Simulation summary

Compound  Symmetry  Theory  Result  measured
Ba-Sn-Bi compound Ba2Sn6Bi  P-3m1  r2SCAN  reflectance dip wavelength 420 nm; R_min at the reflectivity dip 57 %  -
copper zinc telluride (Cu2ZnTe3)  Cc  r2SCAN+rVV10  atomic volume 26 A^3/atom  -
GdHgSbO  P4/nmm  r2SCAN  net magnetization 0.0 μB/atom  -
Hf-Rh-Ir-In compound HfRhIrIn  F-43m  r2SCAN  reflectance dip wavelength 480 nm; R_min at the reflectivity dip 37 %  -
TaBS  R-3m  HSE06  computed band gap with SOC 0.00 eV  -
pyrochlore Tb2Ru2O7  -  r2SCAN  main component Vzz of the EFG tensor at Ru -15.9 ×10²¹ V/m²; asymmetry parameter of the electric field gradient at Ru 0.04; magnitude of the Ru quadrupole coupling constant 177 MHz; highest zero-field quadrupole resonance frequency of the Ru nuclei 53.0 MHz  -
YMg2GeN  P4/mmm  r2SCAN  mean Bader atomic volume of yttrium 14.7 Å³; mean Bader atomic volume of magnesium 6.1 Å³; mean Bader atomic volume of germanium 39.8 Å³; mean Bader atomic volume of nitrogen 18.9 Å³  -
Sc4RuPt3  P4/mmm  r2SCAN  resistivity–mean free path product along the worst axis 12.0 ×10⁻¹⁶ Ω m²  -
GeTe2  C2/c  HSE06  computed band gap with SOC 0.00 eV  GeTe2 (amorphous): optical gap = 0.85 eV (film, as-deposited by vacuum evaporation, Tauc plot)
La3P2S  Immm  r2SCAN+rVV10  La-5d N(EF) per eV per La atom 0.42; La-4f N(EF) per eV per La atom 0.064; P-3p N(EF) per eV per P atom 0.071; S-3p N(EF) per eV per S atom 0.039  -
RbBrCl3  P1  r2SCAN+rVV10  me* along [1−10] 0.26 m_0  -
Sc-Mg-Pd compound ScMg3Pd6  P21/m  r2SCAN  DOS(EF) 0.26 per eV per atom  -
flinkite (Mn3(AsO4)(OH)4)  -  HSE06  computed energy band gap 3.0 eV  -
yttrium bismuth tungsten oxide (YBi2WO8)  Cmmm  r2SCAN  computed band gap with SOC 0.00 eV  -
Sc5Zn24  I-43m  r2SCAN  DOS(EF) 0.30 per eV per atom  -
Y10Ge3As3  P-62m  r2SCAN  magnitude of the As quadrupole coupling constant 40.5 MHz; highest zero-field quadrupole resonance frequency of the As nuclei 20.5 MHz  -